Simulation summary

Ga₆AlAsSb₆ (Imm2) / PET-OMAD-S (machine-learned potential) / lowest optical phonon at the zone centre (negative if imaginary): 36.42 cm⁻¹
TiCuIn (P6₃/mmc) / PBEsol / lowest optical phonon at the zone centre (negative if imaginary): 79.15 cm⁻¹